Relaxed structures from a DFT study of Li on Ga's site at the threading edge (a-type) dislocation in GaN (P63mc)

They can include metastable forms and reference structures, such as a clean host or a free molecule. Learned potentials proposed many of the starting structures, and made any amorphous part.

The defect in the dipole's cell (Ga339LiN340), relaxed in r2SCAN:
680
Lattice="27.1075 0 -0.0001 1.6682 27.6389 -0.0003 0 0 10.3674" pbc="T T T"
Ga 19.47 0.201 -0.001
Ga 16.105 0.299 -0.001
Ga 12.706 0.488 -0.001
Ga 9.304 0.665 -0.001
Ga 22.705 11.14 -0.001
Ga 1.451 17.215 0
Ga 13.789 17.246 0
Ga 10.725 17.383 -0.001
Ga 15.519 19.969 0
Ga 12.379 20.103 -0.001
Ga 21.083 22.371 0.021
Ga 24.656 22.5 0.019
Ga 22.827 25.114 0.001
Ga 19.419 25.158 0.003
Ga 26.246 25.256 0.001
Ga 16.002 25.353 0
Li 21.213 19.585 0.08
N 18.027 8.428 1.947
N 21.16 8.371 1.947
N 24.301 8.414 1.947
N 14.935 8.578 1.946
N 27.409 8.557 1.945
N 3.325 8.784 1.937
N 11.92 8.793 1.937
N 6.143 9.187 1.888
N 9.105 9.188 1.888
N 19.633 11.168 1.938
N 22.701 11.152 1.939
N 16.601 11.326 1.94
N 25.748 11.284 1.939
N 1.634 11.521 1.939
N 13.611 11.548 1.938
N 4.568 11.822 1.923
N 10.678 11.831 1.923
N 7.624 11.945 1.918
N 21.17 13.894 1.927
N 24.185 13.991 1.931
N 18.175 14.062 1.933
N 15.2 14.309 1.939
N 27.156 14.261 1.939
N 3.026 14.516 1.935
N 12.22 14.536 1.935
N 6.078 14.659 1.932
N 9.169 14.665 1.933
N 22.65 16.658 1.909
N 19.741 16.762 1.914
N 25.568 16.984 1.938
N 16.801 17.063 1.936
N 1.45 17.232 1.941
N 13.795 17.266 1.941
N 4.514 17.379 1.94
N 7.622 17.432 1.94
N 10.73 17.394 1.941
N 23.851 19.692 1.915
N 18.569 19.798 1.928
N 26.839 19.926 1.935
N 15.504 19.977 1.942
N 2.856 20.072 1.942
N 12.374 20.104 1.946
N 6.026 20.156 1.946
N 9.207 20.167 1.947
N 19.469 0.177 1.966
N 22.823 0.197 1.964
N 16.106 0.273 1.966
N 26.216 0.323 1.962
N 2.521 0.498 1.964
N 12.708 0.458 1.966
N 9.305 0.643 1.97
N 5.929 0.658 1.969
N 17.829 2.923 1.961
N 21.147 2.887 1.96
N 24.476 2.936 1.96
N 14.485 3.044 1.963
N 0.74 3.066 1.961
N 11.084 3.242 1.968
N 4.157 3.256 1.967
N 7.623 3.441 1.981
N 19.523 5.623 1.955
N 22.785 5.622 1.955
N 16.257 5.704 1.958
N 26.066 5.701 1.957
N 2.282 5.861 1.961
N 12.954 5.862 1.962
N 5.696 6.135 1.973
N 9.551 6.134 1.973
N 21.354 19.703 2.043
N 21.037 22.378 1.982
N 24.646 22.446 1.971
N 17.557 22.555 1.965
N 14.193 22.746 1.959
N 28.078 22.668 1.956
N 4.309 22.814 1.955
N 7.607 22.88 1.955
N 10.892 22.857 1.957
N 19.413 25.14 1.973
N 22.817 25.087 1.971
N 26.242 25.219 1.964
N 16.001 25.325 1.965
N 2.55 25.401 1.96
N 5.929 25.546 1.961
N 12.618 25.507 1.964
N 9.273 25.587 1.963
Ga 19.882 18.564 2.547
Ga 19.481 2.026 2.59
Ga 22.819 2.043 2.59
Ga 16.134 2.12 2.591
Ga 26.186 2.162 2.591
Ga 2.483 2.339 2.593
Ga 12.748 2.305 2.593
Ga 5.916 2.519 2.597
Ga 9.324 2.506 2.597
Ga 21.153 4.727 2.59
Ga 17.871 4.765 2.59
Ga 24.442 4.775 2.59
Ga 0.656 4.901 2.59
Ga 14.569 4.885 2.59
Ga 4.047 5.095 2.595
Ga 11.194 5.085 2.595
Ga 7.625 5.31 2.634
Ga 16.43 7.542 2.592
Ga 19.576 7.461 2.592
Ga 22.744 7.459 2.592
Ga 25.903 7.537 2.592
Ga 1.906 7.684 2.593
Ga 13.335 7.689 2.592
Ga 4.92 7.899 2.592
Ga 10.328 7.901 2.592
Ga 21.163 10.201 2.592
Ga 24.261 10.246 2.593
Ga 18.072 10.262 2.592
Ga 15.033 10.421 2.59
Ga 27.319 10.395 2.592
Ga 3.207 10.625 2.587
Ga 12.043 10.638 2.586
Ga 6.124 10.979 2.586
Ga 9.126 10.981 2.586
Ga 19.63 12.987 2.59
Ga 22.703 12.968 2.592
Ga 25.745 13.112 2.59
Ga 16.615 13.164 2.587
Ga 1.617 13.364 2.587
Ga 13.637 13.394 2.586
Ga 4.588 13.635 2.589
Ga 10.662 13.645 2.588
Ga 7.625 13.745 2.588
Ga 21.166 15.686 2.585
Ga 24.2 15.796 2.587
Ga 18.182 15.888 2.58
Ga 27.142 16.1 2.59
Ga 15.23 16.155 2.587
Ga 3.024 16.344 2.589
Ga 12.226 16.366 2.589
Ga 6.081 16.479 2.589
Ga 9.167 16.485 2.589
Ga 22.618 18.402 2.611
Ga 25.444 18.81 2.591
Ga 16.955 18.901 2.584
Ga 1.345 19.066 2.586
Ga 13.896 19.101 2.587
Ga 4.463 19.208 2.586
Ga 10.772 19.224 2.587
Ga 7.618 19.261 2.587
Ga 22.796 21.317 2.578
Ga 19.21 21.568 2.584
Ga 26.424 21.733 2.574
Ga 15.811 21.795 2.584
Ga 2.679 21.897 2.583
Ga 12.509 21.934 2.586
Ga 5.974 21.987 2.586
Ga 9.241 22 2.587
Ga 21.107 24.222 2.591
Ga 24.557 24.28 2.579
Ga 17.662 24.395 2.586
Ga 27.991 24.498 2.583
Ga 4.268 24.649 2.587
Ga 14.268 24.584 2.588
Ga 7.607 24.718 2.588
Ga 10.926 24.697 2.589
Ga 22.818 26.945 2.589
Ga 19.439 26.994 2.59
Ga 26.211 27.06 2.588
Ga 2.517 27.237 2.589
Ga 16.039 27.17 2.591
Ga 5.92 27.391 2.59
Ga 9.281 27.437 2.591
Ga 12.641 27.356 2.591
Ga 7.624 8.46 2.717
N 21.153 4.743 4.547
N 17.874 4.779 4.548
N 24.44 4.795 4.547
N 0.651 4.925 4.549
N 16.438 7.537 4.537
N 19.578 7.463 4.539
N 22.742 7.463 4.539
N 25.896 7.537 4.537
N 1.888 7.674 4.532
N 13.355 7.674 4.532
N 4.886 7.873 4.522
N 10.363 7.872 4.522
N 7.625 8.163 4.509
N 18.067 10.25 4.533
N 21.163 10.195 4.533
N 24.266 10.237 4.533
N 15.024 10.398 4.532
N 27.327 10.377 4.532
N 3.216 10.606 4.528
N 12.034 10.615 4.528
N 6.139 10.935 4.505
N 9.111 10.936 4.505
N 19.621 12.973 4.525
N 22.71 12.959 4.527
N 16.592 13.133 4.527
N 25.765 13.091 4.528
N 1.634 13.343 4.531
N 13.618 13.369 4.53
N 4.604 13.611 4.522
N 10.646 13.62 4.522
N 7.625 13.724 4.518
N 21.166 15.675 4.51
N 18.14 15.841 4.512
N 24.226 15.773 4.515
N 15.209 16.128 4.531
N 27.152 16.084 4.532
N 3.036 16.326 4.531
N 12.212 16.346 4.531
N 6.085 16.465 4.529
N 9.161 16.471 4.529
N 22.676 18.378 4.507
N 19.731 18.484 4.463
N 25.451 18.816 4.526
N 16.911 18.881 4.525
N 1.356 19.054 4.534
N 13.878 19.088 4.536
N 4.468 19.203 4.537
N 10.766 19.218 4.538
N 7.618 19.258 4.537
N 2.682 21.91 4.548
N 12.511 21.944 4.55
N 5.975 22 4.546
N 9.243 22.011 4.547
N 27.997 24.536 4.549
N 19.48 2.047 4.554
N 16.134 2.142 4.555
N 22.82 2.069 4.553
N 26.188 2.196 4.552
N 12.745 2.333 4.559
N 2.486 2.374 4.557
N 5.918 2.543 4.567
N 9.322 2.529 4.568
N 14.575 4.902 4.551
N 4.043 5.122 4.559
N 11.198 5.108 4.559
N 7.625 5.321 4.593
N 22.989 21.442 4.568
N 19.205 21.55 4.569
N 26.448 21.741 4.551
N 15.814 21.801 4.556
N 21.115 24.206 4.572
N 24.569 24.343 4.552
N 17.662 24.419 4.557
N 14.266 24.609 4.554
N 4.272 24.677 4.551
N 7.609 24.74 4.552
N 10.926 24.718 4.553
N 19.44 27.01 4.561
N 22.816 26.969 4.559
N 26.216 27.1 4.554
N 16.036 27.2 4.557
N 2.522 27.275 4.553
N 5.924 27.421 4.557
N 12.637 27.383 4.559
N 9.281 27.462 4.558
Ga 19.47 0.199 5.182
Ga 22.826 0.224 5.182
Ga 16.106 0.297 5.183
Ga 26.219 0.359 5.181
Ga 2.524 0.534 5.182
Ga 12.705 0.489 5.183
Ga 5.93 0.682 5.182
Ga 9.304 0.666 5.183
Ga 17.83 2.943 5.181
Ga 21.148 2.907 5.181
Ga 24.477 2.961 5.18
Ga 0.74 3.097 5.18
Ga 14.485 3.068 5.18
Ga 4.158 3.29 5.18
Ga 11.082 3.273 5.18
Ga 7.623 3.453 5.182
Ga 19.525 5.632 5.179
Ga 22.784 5.633 5.179
Ga 16.262 5.711 5.177
Ga 26.062 5.713 5.177
Ga 2.275 5.873 5.173
Ga 12.962 5.869 5.172
Ga 5.697 6.162 5.17
Ga 9.549 6.159 5.169
Ga 18.027 8.42 5.182
Ga 21.16 8.367 5.182
Ga 24.301 8.409 5.182
Ga 27.406 8.543 5.182
Ga 14.938 8.56 5.181
Ga 3.317 8.762 5.18
Ga 11.929 8.769 5.179
Ga 6.175 9.129 5.159
Ga 9.074 9.13 5.158
Ga 22.705 11.141 5.184
Ga 19.627 11.154 5.183
Ga 16.588 11.301 5.181
Ga 25.76 11.265 5.184
Ga 1.646 11.499 5.179
Ga 13.599 11.522 5.178
Ga 4.589 11.793 5.175
Ga 10.658 11.801 5.174
Ga 7.625 11.92 5.173
Ga 21.167 13.878 5.184
Ga 18.15 14.024 5.181
Ga 24.205 13.968 5.187
Ga 27.174 14.24 5.181
Ga 15.181 14.28 5.179
Ga 3.044 14.494 5.18
Ga 12.201 14.512 5.18
Ga 6.086 14.643 5.179
Ga 9.162 14.649 5.179
Ga 22.675 16.605 5.2
Ga 19.694 16.688 5.177
Ga 16.778 17.034 5.18
Ga 25.577 16.974 5.184
Ga 1.463 17.215 5.183
Ga 13.779 17.246 5.182
Ga 4.52 17.369 5.182
Ga 7.621 17.426 5.181
Ga 10.722 17.383 5.182
Ga 23.864 19.703 5.196
Ga 18.505 19.767 5.179
Ga 26.858 19.927 5.184
Ga 15.479 19.97 5.183
Ga 2.861 20.075 5.182
Ga 12.365 20.104 5.183
Ga 6.027 20.161 5.181
Ga 9.204 20.171 5.182
Ga 21.096 22.336 5.229
Ga 24.661 22.502 5.171
Ga 17.563 22.581 5.191
Ga 28.079 22.702 5.178
Ga 4.309 22.837 5.18
Ga 14.194 22.768 5.183
Ga 7.607 22.898 5.181
Ga 10.892 22.875 5.182
Ga 19.421 25.15 5.187
Ga 22.826 25.108 5.185
Ga 26.247 25.257 5.18
Ga 2.552 25.437 5.181
Ga 16 25.354 5.185
Ga 12.616 25.533 5.183
Ga 5.931 25.573 5.181
Ga 9.273 25.611 5.182
Ga 21.216 19.199 5.293
N 19.47 0.176 7.149
N 22.824 0.198 7.147
N 16.109 0.269 7.15
N 26.218 0.326 7.146
N 2.522 0.5 7.147
N 17.83 2.922 7.144
N 21.146 2.886 7.143
N 24.476 2.937 7.143
N 14.486 3.043 7.147
N 0.74 3.067 7.145
N 19.523 5.623 7.139
N 22.785 5.622 7.139
N 16.257 5.703 7.141
N 26.066 5.702 7.141
N 2.282 5.862 7.145
N 12.955 5.861 7.146
N 18.027 8.428 7.13
N 21.161 8.372 7.13
N 24.301 8.415 7.13
N 14.934 8.576 7.129
N 27.408 8.558 7.129
N 3.325 8.784 7.121
N 11.92 8.792 7.121
N 6.142 9.186 7.072
N 9.105 9.187 7.072
N 19.633 11.169 7.122
N 22.701 11.156 7.123
N 16.598 11.321 7.124
N 25.747 11.287 7.124
N 1.634 11.522 7.122
N 13.609 11.546 7.122
N 4.568 11.822 7.107
N 10.677 11.83 7.106
N 7.624 11.945 7.102
N 21.169 13.902 7.11
N 24.187 14 7.118
N 18.165 14.05 7.116
N 15.195 14.304 7.123
N 27.156 14.264 7.123
N 3.026 14.516 7.119
N 12.217 14.535 7.119
N 6.078 14.658 7.116
N 9.168 14.664 7.116
N 19.71 16.736 7.091
N 22.653 16.67 7.102
N 25.568 16.998 7.123
N 16.785 17.057 7.122
N 1.454 17.232 7.124
N 13.785 17.265 7.125
N 4.515 17.378 7.124
N 7.621 17.432 7.124
N 10.726 17.394 7.125
N 21.211 19.514 7.081
N 23.89 19.735 7.121
N 18.476 19.793 7.111
N 26.868 19.93 7.125
N 15.466 19.978 7.128
N 2.866 20.073 7.128
N 12.36 20.106 7.131
N 6.028 20.156 7.13
N 9.203 20.168 7.131
N 24.675 22.48 7.14
N 14.192 22.748 7.143
N 28.087 22.676 7.138
N 4.312 22.816 7.138
N 7.607 22.881 7.139
N 10.891 22.859 7.141
N 26.25 25.227 7.146
N 16.003 25.323 7.15
N 2.553 25.404 7.143
N 5.93 25.547 7.145
N 12.618 25.508 7.148
N 9.273 25.588 7.147
N 12.709 0.457 7.15
N 9.305 0.643 7.154
N 5.93 0.658 7.153
N 11.084 3.242 7.152
N 4.158 3.257 7.151
N 7.623 3.442 7.165
N 5.696 6.135 7.157
N 9.551 6.133 7.157
N 21.101 22.336 7.185
N 17.564 22.553 7.153
N 19.422 25.128 7.156
N 22.825 25.087 7.154
Ga 19.481 2.025 7.774
Ga 22.819 2.044 7.774
Ga 16.135 2.118 7.774
Ga 26.187 2.164 7.775
Ga 2.484 2.34 7.777
Ga 12.748 2.304 7.777
Ga 5.916 2.519 7.78
Ga 9.325 2.506 7.78
Ga 21.153 4.727 7.774
Ga 17.872 4.764 7.774
Ga 24.442 4.776 7.774
Ga 0.656 4.902 7.774
Ga 14.569 4.884 7.774
Ga 4.048 5.095 7.779
Ga 11.194 5.085 7.778
Ga 7.625 5.31 7.817
Ga 16.43 7.542 7.776
Ga 19.576 7.462 7.775
Ga 22.744 7.46 7.775
Ga 25.902 7.538 7.776
Ga 1.906 7.685 7.777
Ga 13.335 7.688 7.776
Ga 4.92 7.899 7.776
Ga 10.327 7.9 7.776
Ga 21.163 10.203 7.776
Ga 24.261 10.248 7.776
Ga 18.073 10.262 7.776
Ga 15.031 10.418 7.775
Ga 27.318 10.396 7.776
Ga 3.206 10.626 7.771
Ga 12.042 10.637 7.77
Ga 6.123 10.978 7.77
Ga 9.125 10.98 7.77
Ga 19.63 12.99 7.773
Ga 22.701 12.975 7.774
Ga 25.743 13.116 7.776
Ga 16.609 13.157 7.773
Ga 1.616 13.366 7.771
Ga 13.633 13.392 7.77
Ga 4.588 13.635 7.772
Ga 10.66 13.644 7.772
Ga 7.624 13.745 7.772
Ga 21.162 15.704 7.771
Ga 24.194 15.814 7.781
Ga 18.166 15.874 7.773
Ga 27.138 16.107 7.771
Ga 15.219 16.15 7.77
Ga 3.024 16.344 7.773
Ga 12.221 16.364 7.773
Ga 6.08 16.478 7.773
Ga 9.165 16.484 7.773
Ga 19.774 18.543 7.778
Ga 22.6 18.469 7.77
Ga 25.445 18.836 7.777
Ga 16.911 18.901 7.776
Ga 1.355 19.066 7.774
Ga 13.876 19.1 7.774
Ga 4.467 19.208 7.772
Ga 10.765 19.223 7.773
Ga 7.618 19.261 7.772
Ga 23.008 21.434 7.759
Ga 19.224 21.526 7.754
Ga 26.451 21.733 7.759
Ga 15.812 21.792 7.764
Ga 2.684 21.898 7.766
Ga 12.508 21.935 7.769
Ga 5.975 21.988 7.77
Ga 9.241 22.001 7.771
Ga 21.118 24.204 7.768
Ga 24.573 24.31 7.769
Ga 17.667 24.389 7.772
Ga 27.996 24.504 7.77
Ga 14.269 24.584 7.772
Ga 4.27 24.65 7.771
Ga 7.608 24.719 7.772
Ga 10.926 24.697 7.773
Ga 22.817 26.946 7.773
Ga 19.443 26.987 7.773
Ga 26.215 27.066 7.773
Ga 2.518 27.24 7.774
Ga 16.041 27.169 7.774
Ga 5.92 27.392 7.774
Ga 9.281 27.438 7.775
Ga 12.642 27.356 7.775
Ga 7.624 8.46 7.9
N 19.48 2.049 9.738
N 16.133 2.144 9.739
N 22.821 2.07 9.736
N 26.189 2.196 9.736
N 12.745 2.333 9.742
N 2.486 2.373 9.741
N 21.153 4.744 9.731
N 17.874 4.78 9.732
N 24.441 4.795 9.731
N 0.651 4.925 9.733
N 14.574 4.902 9.734
N 4.043 5.122 9.743
N 11.198 5.108 9.743
N 16.437 7.537 9.721
N 19.578 7.462 9.722
N 22.743 7.463 9.722
N 25.896 7.537 9.72
N 1.887 7.676 9.716
N 13.355 7.675 9.716
N 4.885 7.874 9.706
N 10.364 7.872 9.706
N 7.624 8.163 9.693
N 18.066 10.248 9.716
N 21.163 10.193 9.717
N 24.267 10.237 9.717
N 15.025 10.399 9.716
N 27.325 10.38 9.716
N 3.215 10.607 9.712
N 12.035 10.616 9.712
N 6.139 10.936 9.689
N 9.111 10.937 9.689
N 19.621 12.968 9.708
N 22.709 12.954 9.709
N 16.597 13.136 9.713
N 25.756 13.099 9.713
N 1.63 13.346 9.715
N 13.621 13.371 9.714
N 4.602 13.613 9.706
N 10.647 13.622 9.706
N 7.625 13.725 9.702
N 21.163 15.658 9.693
N 18.163 15.847 9.706
N 24.195 15.79 9.709
N 15.221 16.133 9.716
N 27.136 16.089 9.715
N 3.028 16.328 9.715
N 12.218 16.348 9.716
N 6.083 16.466 9.714
N 9.163 16.472 9.714
N 22.531 18.405 9.651
N 19.834 18.475 9.661
N 25.368 18.817 9.718
N 16.977 18.884 9.724
N 1.323 19.054 9.724
N 13.904 19.089 9.726
N 4.458 19.203 9.723
N 10.774 19.218 9.724
N 7.618 19.258 9.723
N 22.996 21.478 9.75
N 19.233 21.557 9.74
N 26.441 21.743 9.732
N 15.824 21.8 9.736
N 2.679 21.909 9.731
N 12.516 21.943 9.733
N 5.974 21.999 9.73
N 9.244 22.01 9.731
N 21.115 24.228 9.747
N 24.571 24.344 9.74
N 17.666 24.418 9.743
N 27.996 24.533 9.735
N 14.268 24.607 9.739
N 4.272 24.675 9.735
N 7.609 24.739 9.736
N 10.927 24.716 9.737
N 19.439 27.014 9.743
N 22.817 26.973 9.742
N 26.217 27.1 9.738
N 16.036 27.199 9.741
N 2.522 27.274 9.738
N 5.924 27.42 9.741
N 12.638 27.382 9.742
N 9.282 27.461 9.742
N 5.919 2.543 9.751
N 9.322 2.529 9.751
N 7.625 5.321 9.777
Ga 6.175 9.13 10.342
Ga 9.074 9.13 10.342
Ga 22.827 0.226 10.365
Ga 26.219 0.359 10.366
Ga 2.524 0.534 10.366
Ga 5.93 0.681 10.366
Ga 17.83 2.943 10.364
Ga 21.148 2.907 10.364
Ga 24.478 2.961 10.364
Ga 0.74 3.097 10.364
Ga 14.485 3.069 10.364
Ga 4.158 3.29 10.364
Ga 11.082 3.273 10.364
Ga 7.623 3.453 10.366
Ga 19.525 5.632 10.363
Ga 22.784 5.633 10.363
Ga 16.262 5.711 10.361
Ga 26.062 5.714 10.361
Ga 2.275 5.874 10.356
Ga 12.962 5.87 10.356
Ga 5.697 6.162 10.353
Ga 9.549 6.159 10.353
Ga 18.027 8.42 10.365
Ga 21.161 8.367 10.365
Ga 24.301 8.409 10.365
Ga 27.405 8.545 10.365
Ga 14.939 8.561 10.365
Ga 3.317 8.763 10.364
Ga 11.929 8.77 10.363
Ga 19.627 11.153 10.366
Ga 16.59 11.304 10.365
Ga 25.756 11.27 10.366
Ga 1.644 11.501 10.363
Ga 13.601 11.523 10.362
Ga 4.588 11.794 10.359
Ga 10.659 11.802 10.358
Ga 7.624 11.921 10.356
Ga 21.168 13.876 10.365
Ga 18.159 14.031 10.364
Ga 24.192 13.98 10.366
Ga 27.168 14.244 10.363
Ga 15.186 14.283 10.362
Ga 3.042 14.495 10.364
Ga 12.204 14.514 10.364
Ga 6.085 14.644 10.363
Ga 9.162 14.649 10.363
Ga 19.733 16.728 10.352
Ga 22.629 16.669 10.352
Ga 16.8 17.033 10.361
Ga 25.555 16.976 10.365
Ga 4.516 17.369 10.366
Ga 7.621 17.425 10.365
Ga 23.726 19.694 10.358
Ga 18.623 19.759 10.358
Ga 26.806 19.923 10.362
Ga 2.843 20.073 10.364
Ga 6.022 20.16 10.365
Ga 9.207 20.17 10.366
Ga 17.575 22.573 10.365
Ga 28.073 22.697 10.364
Ga 4.307 22.835 10.364
Ga 14.201 22.764 10.364
Ga 7.607 22.897 10.365
Ga 10.895 22.873 10.365
Ga 2.551 25.435 10.365
Ga 12.617 25.531 10.366
Ga 5.93 25.572 10.365
Ga 9.273 25.609 10.366
